DFT results

optB86b-vdW gives a bilayer of WSSe (S-W-Se from the bottom) on MoSSe (Se-Mo-S from the bottom) in AbA AbA stacking (sites lettered from the bottom, anions in capitals, strained to a common lattice) (remark: not checked against measurements) an electrostatic potential step (vacuum above minus below) of -3.9 mV.

optB86b-vdW predicts that a parallel bilayer of ZrS2 on H-MoTe2 in AbA BcA stacking (sites lettered from the bottom, anions in capitals, strained to a common lattice) (remark: not checked against measurements; rough, as the gap is nearly or fully closed) has an electrostatic potential step (vacuum above minus below) of -453.1 mV, an interlayer shear mode of rigid layers of 19.4 cm-1 and an interlayer breathing mode of rigid layers of 35.6 cm-1.

optB86b-vdW gives two-layer SnS2 with antiparallel alignment and atomic planes ordered AbC AcB from bottom to top (under a vertical pressure of 2 GPa, sites lettered from the bottom, anions in capitals) (remark: not checked against measurements) an electrostatic potential step (vacuum above minus below) of 38.0 mV, an interlayer shear mode of rigid layers of 28.6 cm-1, an interlayer breathing mode of rigid layers of 46.1 cm-1 and a mean electrostatic potential at the upper layer's atoms minus the lower's of 38.3 mV.

optB86b-vdW gives a bilayer of MoSSe (S-Mo-Se from the bottom) on WSe2 in AbA AcA stacking (sites lettered from the bottom, anions in capitals, strained to a common lattice) (remark: not checked against measurements) an electrostatic potential step (vacuum above minus below) of 661.5 mV.

HSE06-D3(BJ) on r²SCAN+rVV10 geometries predicts that a 5-layer stack of WS2 in AbA CaC AbA BcB CbC stacking (sites lettered from the bottom, anions in capitals) (remark: not checked against measurements) has an electrostatic potential step (vacuum above minus below) of -50.8 mV and an out-of-plane 2D polarization (positive upward) of -0.450 pC/m.

rev-vdW-DF2 predicts that a parallel bilayer of HfS2 on H-MoTe2 midway between AbA BcA and AbA CaB stacking (sites lettered from the bottom, anions in capitals, strained to a common lattice) (remark: not checked against measurements; rough, as the gap is nearly or fully closed) has an electrostatic potential step (vacuum above minus below) of -291.1 mV.

HSE06-D3(BJ) on r²SCAN+rVV10 geometries predicts that a parallel bilayer of CdI2-type CaCl2 on InSe in AbbA AbC stacking (sites lettered from the bottom, anions in capitals, strained to a common lattice) (remark: not checked against measurements) has an electrostatic potential step (vacuum above minus below) of 53.1 mV.

optB86b-vdW predicts that a bilayer of GaSe-type In2SSe (Se-In-In-S from the bottom) on InSe in AbbA CaaC stacking (sites lettered from the bottom, anions in capitals, strained to a common lattice) (remark: not checked against measurements) has an electrostatic potential step (vacuum above minus below) of -217.6 mV, an interlayer shear mode of rigid layers of 13.2 cm-1 and an interlayer breathing mode of rigid layers of 24.0 cm-1.

optB86b-vdW gives a parallel bilayer of SnS2 on H-MoTe2 midway between AbA BcA and AbA CaB stacking (sites lettered from the bottom, anions in capitals, strained to a common lattice) (remark: not checked against measurements; rough, as the gap is nearly or fully closed) an electrostatic potential step (vacuum above minus below) of -195.5 mV.

optB86b-vdW gives an untwisted (0°) bilayer of PtSe2 atop HfSe2 with the bottom-to-top stacking sequence AbC BcA (sites lettered from the bottom, anions in capitals, strained to a common lattice) (remark: not checked against measurements) an electrostatic potential step (vacuum above minus below) of -30.4 mV, an interlayer shear mode of rigid layers of 10.6 cm-1 and an interlayer breathing mode of rigid layers of 26.0 cm-1.

HSE06-D3(BJ) on r²SCAN+rVV10 geometries predicts that 7-layer WSe2 with AbA BcB CaC AbA BcB CaC AbA stacking (sites lettered from the bottom, anions in capitals) (remark: not checked against measurements) has an electrostatic potential step (vacuum above minus below) of -278.0 mV and an out-of-plane 2D polarization (positive upward) of -2.461 pC/m.

optB86b-vdW gives two-layer PtS2 with antiparallel alignment and atomic planes ordered AbC AcB from bottom to top (at -4% biaxial strain, sites lettered from the bottom, anions in capitals) (remark: not checked against measurements) an electrostatic potential step (vacuum above minus below) of 87.8 mV, an interlayer shear mode of rigid layers of 18.1 cm-1, an interlayer breathing mode of rigid layers of 27.4 cm-1 and a mean electrostatic potential at the upper layer's atoms minus the lower's of 80.3 mV.

rev-vdW-DF2 gives a bilayer of WSSe (S-W-Se from the bottom) on WSe2 midway between AbA BcB and AbA CaC stacking (sites lettered from the bottom, anions in capitals, strained to a common lattice) (remark: not checked against measurements) an electrostatic potential step (vacuum above minus below) of 636.7 mV.

HSE06-D3(BJ) on r²SCAN+rVV10 geometries predicts that two-layer ZrSe2 with antiparallel alignment and atomic planes ordered AbC AcB from bottom to top (under a vertical pressure of 8 GPa, sites lettered from the bottom, anions in capitals) (remark: not checked against measurements) has an electrostatic potential step (vacuum above minus below) of 52.2 mV.

rev-vdW-DF2 predicts that a parallel bilayer of HfS2 on GaS midway between AbbA BcA and AbbA CaB stacking (sites lettered from the bottom, anions in capitals, strained to a common lattice) (remark: not checked against measurements) has an electrostatic potential step (vacuum above minus below) of -26.7 mV.

optB86b-vdW gives an antiparallel bilayer of H-WTe2 on H-MoTe2 in AbA BaB stacking (sites lettered from the bottom, anions in capitals, strained to a common lattice) (remark: not checked against measurements) an electrostatic potential step (vacuum above minus below) of 43.6 mV, an interlayer shear mode of rigid layers of 17.2 cm-1 and an interlayer breathing mode of rigid layers of 25.1 cm-1.

HSE06-D3(BJ) on r²SCAN+rVV10 geometries predicts that a parallel bilayer of Bi2Se3 on InSe in AbbA AbCaB stacking (sites lettered from the bottom, anions in capitals, strained to a common lattice) (remark: not checked against measurements; rough at this method's coarser settings) has an electrostatic potential step (vacuum above minus below) of -29.0 mV.

HSE06-D3(BJ) on r²SCAN+rVV10 geometries predicts that an 8-layer stack of H-MoTe2 in AbA BcB CaC AbA BcB CaC AbA BcB stacking (sites lettered from the bottom, anions in capitals) (remark: not checked against measurements) has an electrostatic potential step (vacuum above minus below) of -367.0 mV and an out-of-plane 2D polarization (positive upward) of -3.249 pC/m.

HSE06-D3(BJ) on r²SCAN+rVV10 geometries gives a bilayer of α-In2Se3 (fourfold side down) on α-In2Se3 (fourfold side up) in AcBbA BcCaB stacking (sites lettered from the bottom, anions in capitals) (remark: not checked against measurements; a layer's own planes slip at some shifts, so it may keep its form only by symmetry) an electrostatic potential step (vacuum above minus below) of 1.3 mV.

HSE06-D3(BJ) on r²SCAN+rVV10 geometries gives a 5-layer stack of MoS2 in AbA CaC AcA CaC AcA stacking (sites lettered from the bottom, anions in capitals) (remark: not checked against measurements) an electrostatic potential step (vacuum above minus below) of 51.2 mV and an out-of-plane 2D polarization (positive upward) of 0.453 pC/m.

optB86b-vdW gives a bilayer of PtSSe (S-Pt-Se from the bottom) on H-MoTe2 in AbA BaC stacking (sites lettered from the bottom, anions in capitals, strained to a common lattice) (remark: not checked against measurements) an electrostatic potential step (vacuum above minus below) of 343.9 mV, an interlayer shear mode of rigid layers of 15.7 cm-1 and an interlayer breathing mode of rigid layers of 28.0 cm-1.

HSE06-D3(BJ) on r²SCAN+rVV10 geometries predicts that a vdW bilayer of InSe with zero twist angle and AbbA BccB stacking (at +2% biaxial strain, sites lettered from the bottom, anions in capitals) (remark: not checked against measurements) has an electrostatic potential step (vacuum above minus below) of 11.8 mV.

rev-vdW-DF2 predicts that a bilayer of H-MoSTe (Te-Mo-S from the bottom) on WSe2 midway between AbA BcB and AbA CaC stacking (sites lettered from the bottom, anions in capitals, strained to a common lattice) (remark: not checked against measurements) has an electrostatic potential step (vacuum above minus below) of -1371.3 mV.

HSE06-D3(BJ) on r²SCAN+rVV10 geometries predicts that an antiparallel bilayer of WSi2N4 on MoSi2N4 in AbBcBbA CbBaBbC stacking (sites lettered from the bottom, anions in capitals, strained to a common lattice) (remark: not checked against measurements) has an electrostatic potential step (vacuum above minus below) of 0.1 mV.

rev-vdW-DF2 gives a parallel bilayer of GaSe-type AlTe on InSe midway between AbbA BccB and AbbA CaaC stacking (sites lettered from the bottom, anions in capitals, strained to a common lattice) (remark: not checked against measurements) an electrostatic potential step (vacuum above minus below) of 163.7 mV.

rev-vdW-DF2 gives a bilayer of MoSSe (S-Mo-Se from the bottom) on MoSe2 midway between AbA BaB and AbA CbC stacking (sites lettered from the bottom, anions in capitals, strained to a common lattice) (remark: not checked against measurements) an electrostatic potential step (vacuum above minus below) of 627.1 mV.

rev-vdW-DF2 in Quantum ESPRESSO on VASP's geometries gives a vertical heterojunction of single-layer MoSe2 over single-layer WSe2 in parallel AbA BcB stacking (sites lettered from the bottom, anions in capitals, strained to a common lattice) (remark: not checked against measurements) an electrostatic potential step (vacuum above minus below) of -91.3 mV.

LDA gives a stack of α-In2Se3-type In2S3 (fourfold side up), α-In2Se3-type In2S3 (fourfold side down) and α-In2Se3-type In2S3 (fourfold side down) (bottom to top) in AcBbA BaAcB AbBcA stacking (sites lettered from the bottom, anions in capitals) (remark: not checked against measurements; rough, as the gap is nearly or fully closed) an electrostatic potential step (vacuum above minus below) of -1101.9 mV and an out-of-plane 2D polarization (positive upward) of -9.756 pC/m.

rev-vdW-DF2 gives an antiparallel bilayer of HfS2 in AbC AcB stacking (under a vertical pressure of 2 GPa, sites lettered from the bottom, anions in capitals) (remark: not checked against measurements) an electrostatic potential step (vacuum above minus below) of 49.6 mV, an interlayer shear mode of rigid layers of 18.4 cm-1, an interlayer breathing mode of rigid layers of 43.7 cm-1 and a mean electrostatic potential at the upper layer's atoms minus the lower's of 37.5 mV.

rev-vdW-DF2 gives an antiparallel two-layer stack with HfSe2 below, SnSe2 above and atomic planes ordered AbC BaC from the bottom up (sites lettered from the bottom, anions in capitals, strained to a common lattice) (remark: not checked against measurements) an electrostatic potential step (vacuum above minus below) of -82.8 mV, an interlayer shear mode of rigid layers of 11.3 cm-1 and an interlayer breathing mode of rigid layers of 26.7 cm-1.

HSE06-D3(BJ) on r²SCAN+rVV10 geometries gives a parallel bilayer of GaS on H-MoTe2 midway between AbA BccB and AbA CaaC stacking (sites lettered from the bottom, anions in capitals, strained to a common lattice) (remark: not checked against measurements) an electrostatic potential step (vacuum above minus below) of 35.1 mV.

HSE06-D3(BJ) on r²SCAN+rVV10 geometries predicts that an α-In2Se3-type Ga2S3 bilayer with AcBbA BcCaB stacking and the fourfold-coordinated cations of both layers next to the interface (sites lettered from the bottom, anions in capitals) (remark: not checked against measurements) has an electrostatic potential step (vacuum above minus below) of -2.2 mV.